Simulation summary

| compound | symmetry | case | method | remark | result |
|---|---|---|---|---|---|
| otherwise H-passivated Si(001)-2×1 surface | - | reaction SiH2Cl2(g) → SiH2Cl* + Cl* (dissociative adsorption; SiH2Cl goes to the Ge atom and Cl to the Si atom) at the two atoms of one dimer (bare Si and bare Ge), surface cell area 2.36 nm² | transition-state theory on rev-vdW-DF2//r²SCAN+rVV10 | r2SCAN+rVV10 missed its lab check on barriers | log10 r (r in s⁻¹ per free site), from the gas phase at 1 Torr and 400 °C 2.2; log10 r (r in s⁻¹ per free site), from the gas phase at 1 Torr and 600 °C 2.0; log10 r (r in s⁻¹ per free site), from the gas phase at 1 Torr and 800 °C 1.9; log10 r (r in s⁻¹ per free site), from the gas phase at 1 Torr and 1000 °C 1.9; log10(k/s⁻¹) from the adsorbed state at 400 °C 10.5; log10(k/s⁻¹) from the adsorbed state at 600 °C 10.8 |
| Ni5Al3 | No. 65 | off-stoichiometric with 0.2 at% extra Ni, axes chosen so that a < b | RPBE + dilute-defect thermodynamics | the same calculation in r2SCAN missed its lab check on diffusion in compounds; a lower path may exist; a lower form of the defect may exist | total effective activation energy Q_a for diffusion parallel to the a axis by the Ni antisite/vacancy defect pair at 300 °C, sum of formation and migration terms 2.95 eV |
| tetragonal SnO | - | rhodium substituting for tin | r²SCAN+rVV10 with HSE06 band edges | a charge may not be stable; this method missed its lab check | most positive stable charge 0.00 e; lowest thermodynamically stable charge state -1 e |
| NH3 adsorbed on GaAs(100)-(2×2), ending in As dimers with one H each | - | coverage 0.78 per nm², intact | r²SCAN+rVV10 | not checked against measurements | adsorption energy (negative if bound) -0.34 eV |
| bare Ru(0001) | - | reaction Ru(EtCp)(dmpd) → C14H19Ru* + H* (by C-H scission; Ru(EtCp)(dmpd) = (2,4-dimethylpentadienyl)(ethylcyclopentadienyl)ruthenium) at a full inhibitor layer of acetic acid (bound by AcOH → C2H3O2* + ½ H2; 7.6 per nm²), less one molecule per cell,, 1.57 nm² cell | rev-vdW-DF2//r²SCAN+rVV10 | not checked against measurements; a product has no bond to the surface, and might desorb | reaction energy with the products still adsorbed, referenced to the separated reactants 0.72 eV |
| clean copper (111) surface | - | ordered monolayer of the thiol C18H38S (R-SH → RS* + ½ H2, R = octadecyl), molecules packed at 3.64 per nm², 1 to a cell | BEEF-vdW on rev-vdW-DF2 geometries | this kind of calculation missed its lab check; without the metal adatoms that real thiolates bind; such changes were mostly too negative | ΔΦ -0.87 eV |
| alpha-quartz SiO2 | - | silver substituting for silicon, charge 0, spin 1/2, about C2 symmetry, nucleus: O with 1 Si at 1.61 Å and 1 Ag at 1.89 Å, 2.83 Å from the atom with the most spin, mean of 2 alike | HSE06 | HSE06, which gave the structure, may spread the hole too far | N_p↑ − N_p↓ in the atom's PAW sphere -0.034 electrons |
| C11b MoSi2 | - | antimony substituting for silicon | r²SCAN | not checked against measurements | P_min, lowest principal value of the elastic dipole tensor P_ij (P > 0 for expansion) 12.3 eV; P_2, elastic dipole tensor eigenvalue with P_1 ≤ P_2 ≤ P_3 (positive for expansion) 13.4 eV; elastic dipole tensor, max. principal value (> 0 for expansion) 13.4 eV |